Calculations on the reaction Ni(iPr-amd)2* → Ni(iPr-amd)* + iPr-amd* on Ni/Si-terminated NiSi(010) (axes b < a < c) (iPr-amd: N,N'-diisopropylacetamidinate) with harmonic transition-state theory on r2SCAN+rVV10//rev-vdW-DF2 (remark: the same calculation in rev-vdW-DF2 missed its lab check on barriers) yield a log10 of the backward rate constant in s⁻¹ (300 °C, per site at unit coverages) of -17.3 and a log10 of the reaction probability per collision from the gas (300 °C) of 0.0.